Computed values

DFT (LDA) gives Ba6Au3SbAs2 (Immm) (remark: doubtful: it includes the strain energy of another functional's geometry) an enthalpy of mixing ΔH_mix from the Fm-3m end members Ba2AuSb and Ba2AuAs of -0.780 meV/atom.